Calculated properties

Sc6GaBi2 intermetallic (space group P-62m)
functional: DFT-r2SCAN
optical absorption per unit volume of a small spherical particle in water between 400 and 700 nm: 15 μm²/μm³
optical absorption per unit volume of a small spherical particle in water between 700 and 1350 nm: 4.7 μm²/μm³

BaRh2Sn (space group Pmmn)
functional: DFT-r2SCAN
optical absorption per unit volume of a small spherical particle in water between 400 and 700 nm: 18 μm²/μm³
optical absorption per unit volume of a small spherical particle in water between 700 and 1350 nm: 5.4 μm²/μm³

Ti4WPd3 intermetallic (space group P4/mmm)
functional: DFT-r2SCAN
optical absorption per unit volume of a small spherical particle in water between 400 and 700 nm: 17 μm²/μm³
optical absorption per unit volume of a small spherical particle in water between 700 and 1350 nm: 5.2 μm²/μm³

Mg8Pt2Si (space group Immm)
functional: DFT-r2SCAN
optical absorption per unit volume of a small spherical particle in water between 400 and 700 nm: 16 μm²/μm³
optical absorption per unit volume of a small spherical particle in water between 700 and 1350 nm: 5.2 μm²/μm³